Calculated properties

Task: estimate the r2SCAN result for monoclinic Sn4Sc3Ca2 in No. 14.
Answer: ⟨q_Bader⟩(Ca) 1.36 e, ⟨q_Bader⟩(Sc) 1.45 e and ⟨q_Bader⟩(Sn) -1.77 e

Q: What does r2SCAN shifted to the HSE06 gap give for monoclinic HfGd2O5 in No. 15?
A: The refractive index at 589 nm for light polarized nearly perpendicular to the ab plane is 1.97, the refractive index for 589 nm light polarised at an angle of 7° to the a-axis is 2.02 and the refractive index nb at 589 nm is 2.03.

Task: estimate the r2SCAN result for orthorhombic AgPd3 in No. 25.
Answer: ⟨q_Bader⟩(Pd) -0.05 e and ⟨q_Bader⟩(Ag) 0.16 e

Q: What does HSE06 give for monoclinic MgCuCl3 in No. 11?
A: The calculated Eg (direct) is 3.81 eV and the bandgap calculated with spin–orbit coupling (SOC) is 3.79 eV.

Task: estimate the r2SCAN result for tetragonal Al4GaCu3La2 in No. 115.
Answer: worst-axis resistivity scaling figure of merit ρ0 × λ 24.2 ×10⁻¹⁶ Ω m²

Q: What does r2SCAN give for monoclinic GaInAu2 in No. 12?
A: The worst-axis resistivity scaling figure of merit ρ0 × λ is 10.2 ×10⁻¹⁶ Ω m².

Task: estimate the r2SCAN+U result for orthorhombic TaCoSr3O7 in No. 41.
Answer: distance between the nearest cobalt and oxygen atoms 1.86 Å, distance between the nearest tantalum and oxygen atoms 1.90 Å and distance between the nearest strontium and oxygen atoms 2.33 Å

Q: What does r2SCAN give for Zr2Au6In in C2/m?
A: The elastic constant C44 is 23.7 GPa, the elastic constant C55 is 56.4 GPa, the elastic constant C66 is 12.0 GPa, the elastic constant C15 is -5.8 GPa, the elastic constant C25 is 14.6 GPa and the elastic constant C35 is -0.3 GPa.

Task: estimate the r2SCAN + spin-orbit coupling result for rhombohedral SrBi2O6Te in No. 146.
Answer: spin splitting of the valence band 6 meV, k-linear spin-splitting coefficient of the valence band 0.13 eV Å and conduction-band spin splitting Δc 660 meV

Task: estimate the r2SCAN+rVV10 result for orthorhombic Y5Si2Sb2 in No. 64.
Answer: occupation n_4d per Y atom 2.1, centroid of the occupied Y 4d PDOS (EF = 0) -2.46 eV, occupation n_3p per Si atom 3.1, centroid of the occupied Si 3p PDOS (EF = 0) -2.41 eV, occupation n_5s per Sb atom 1.5 and centroid of the occupied Sb 5s PDOS (EF = 0) -9.77 eV

Q: What does r2SCAN give for NbCo4Au in F-43m?
A: The CIE L* is 80, the a* (CIELAB colour) is 3, the b* coordinate in CIELAB colour space is -2 and the C* (CIELAB color) is 3.

Task: estimate the r2SCAN result for C14 Mn2Pr in No. 194.
Answer: reflectance at 450 nm 53 %, reflectance at 550 nm 57 %, reflectance at 633 nm 61 % and reflectance at 650 nm 62 %